Computed values

[PBEsol+D3(BJ)+U+SOC] Cs2Ca2AsSb (P4mm), on the lattice of Cs2Sr2AsSb: electron effective mass = 0.20 m0
[DSH] monoclinic FeNb2S6 (Cm), +1.6% axial strain along [010] at fixed cross-section: calculated Eg = 1.76 eV